Simulation summary

r2SCAN+rVV10 run on U2O3Br4 (C2/m, No. 12) finished: nearest-neighbour U–O distance = 2.05 angstrom, nearest-neighbour U–Br distance = 2.66 angstrom
r2SCAN meta-GGA run on 6H-SrIrO3 (C2/c), (110) surface, ending in half a plane of O over Ir (out of SrIr) and SrIr and, on the other side, ending in Sr (out of SrIr) over O, half a plane of O and O finished: average surface formation energy = 1.27 J/m^2, average isotropic surface stress (positive = tensile) = 0.2 N/m
r2SCAN meta-GGA run on Al8Cu4Tb (101) surface (I4/mmm, No. 139), terminated by a half-occupied layer of Al, with Al and Cu2Al2 beneath and, on the other side, terminated by a half-occupied layer of Al, with TbCu2Al2 beneath finished: average surface formation energy = 1.29 J/m^2, average isotropic surface stress (positive = tensile) = 1.8 N/m
HSE06 hybrid DFT run on AlGaSb2 (I-42d, No. 122), point defect O_Sb (remark: further charges may be stable) finished: (1-/1+) level relative to the valence band maximum = 0.73 eV, (1-/1+) level's depth below the conduction band minimum = 0.69 eV, (2-/1-) level relative to the valence band maximum = 1.21 eV, (2-/1-) level's depth below the conduction band minimum = 0.20 eV
r2SCAN meta-GGA run on Zn3Cu2Sc2 (20-1) surface (C2/m, No. 12), terminated by a half-occupied layer of Sc, with Zn beneath finished: vacuum work function = 3.15 eV
r2SCAN meta-GGA run on In3Ni2 (11-20) surface (P-3m1, No. 164), In3Ni2-terminated, with In3Ni2 beneath finished: vacuum work function = 4.48 eV
r2SCAN meta-GGA run on MoW3 (011) surface (Immm, No. 71), terminated by a half-occupied layer of Mo, with W beneath finished: vertical relaxation of surface molybdenum (negative towards the centre of the slab) = -0.22 angstrom
r2SCAN meta-GGA run on BeCu (Pm-3m, No. 221), neutral point defect Vac_Cu, Cu-rich finished: formation energy = 1.18 eV
r2SCAN+rVV10 run on fluorite-type barium chloride (110) surface, BaCl2-terminated, with BaCl2 beneath finished: vertical relaxation of surface barium (negative towards the centre of the slab) = -0.20 angstrom, vertical relaxation of surface chlorine (negative towards the centre of the slab) = 0.04 angstrom
r2SCAN+U run on SrMgCoF6 (P-31c), (10-10) surface, ending in Co (out of MgCo) over half a plane of F, half a plane of F, Mg (out of MgCo) and Sr2F4 finished: calculated Eg(surface) = 3.21 eV
r2SCAN meta-GGA run on copper ditelluride (CuTe2) (Pa-3, No. 205), (100) slab, Te-terminated, with Cu beneath finished: mean of the two principal surface stresses (tension positive) = 1.4 N/m
HSE06 hybrid DFT run on Sc2Sr3O6 (001) surface (I4/mmm, No. 139), O-terminated, with Sr beneath, from the bulk band edges finished: IP = 5.42 eV
HSE06 hybrid DFT run on AgZnPO4 (P21), Mn on Zn's site, site 2a at 0.06 0.69 0.67 (remark: further charges may be stable) finished: (0/1+) level relative to the valence band maximum = 0.71 eV, (0/1+) level's depth below the conduction band minimum = 3.19 eV
r2SCAN with HSE06 band edges run on SrSi7N10 (Pc, No. 7), point defect Li_Sr (remark: further charges may be stable) finished: number of unpaired electrons in the 0 charge state = 1, number of unpaired electrons in the -1 charge state = 0.00
r2SCAN meta-GGA run on La5CaN6 (C2/m, No. 12), neutral point defect Vac_La, site 4h at 0 0.16 0.5, La-rich finished: formation energy = 7.16 eV
r2SCAN with HSE06 band edges run on YZnAsO (P4/nmm), Y vacancy, in the growth that favours it most finished: defect formation enthalpy with the Fermi energy at midgap = 2.24 eV